The (110) surface of Ta3Nb4 (I4/mmm) (7.0 Å film) was studied in HSE06, where its DOS near E_F (about ±0.2 eV) equals 0.875 states/eV per atom. Within PBEsol, Sr2AlO4(001) surface (No. 139) (slab thickness = 12.4 Å) is found to have a DOS near E_F (about ±0.2 eV) of 1.089 states/eV per atom. Within HSE06, TaPd3 (No. 59) is found to have a DOS near E_F (about ±0.2 eV) of 0.374 states/eV per atom. BaMnPF(100) surface (No. 129) (slab thickness = 7.9 Å) was studied in PBEsol, where its DOS near E_F (about ±0.2 eV) equals 0.403 states/eV per atom, its spin polarization near E_F equals -34.68 % and its largest local spin magnetic moment μ_spin equals 2.146 μB.